DFT results

formula	symmetry	case	method	result
NdNiC2	No. 38	-	r²SCAN	volume 13.2 Å³/atom
MgZnSeS	No. 156	calculated at 300 K	r²SCAN	median mean free path of heat-carrying phonons 110 nm; κ-weighted median phonon speed 2.3 km s⁻¹; τ_median of heat-conducting phonons 44 ps